- c-Si, Se at a substitutional site paired with Te at a substitutional site, net spin 1 μB at charge +1 and 0 μB at charge 0: r²SCAN (remark: depends on the cell's size; such values missed their lab check) energy released on relaxing charge state +1 from the equilibrium geometry of charge state 0 to its own 0.01 eV, S (q = +1, from the q = 0 geometry) 0.82, 1D effective phonon energy ħΩ, charge +1, +1/0 CCD 14 meV, energy released on relaxing charge state 0 from the equilibrium geometry of charge state +1 to its own 0.01 eV, S (q = 0, from the q = +1 geometry) 0.81, 1D effective phonon energy ħΩ, charge 0, +1/0 CCD 14 meV
- reaction Al(CH3CH(CH2)CH3)3Cl* + ZrCpCl2* → Al(CH3CH(CH2)CH3)2Cl* + Zr(CH3CH(CH2)CH3)CpCl2* on Al-terminated D023-ZrAl3(110): RPBE//rev-vdW-DF2 (remark: this method puts whole depositions too far uphill) surface reaction energy ΔE, each adsorbate in its own cell 0.87 eV
- hydroxylated α-Al2O3(0001) surface bearing 15.3 bridging OH per nm², reaction O-H* + O-Zn(OH)* → (O)2Zn* + H2O (condensation; following O-H* + ZnMe2 → O-ZnMe* + CH4 and then O-ZnMe* + H2O → O-Zn(OH)* + CH4; the grafted Zn is bonded to one O and two OH of the surface), 1.37 nm² cell: r2SCAN+rVV10 (remark: not checked against measurements) energy of the separated products relative to the initial state 2.34 eV, best-site reaction energy to the separated products 1.06 eV, energy change to the adsorbed products, before desorption 0.95 eV, energy of desorption of the volatile reaction product 1.39 eV
- anatase TiO2(101) after fluorination to 10.3 F nm⁻², reaction Ti* + 4 F* + 2 H2(g) → Ti vacancy + TiH2F2(g) + 2 HF(g) at a top Ti atom (originally bonded to 4 O and 2 F), 1.16 nm² cell: rev-vdW-DF2//r2SCAN+rVV10 (remark: r2SCAN+rVV10 missed its lab check on which materials etch) energy change of the overall reaction per etched atom 7.10 eV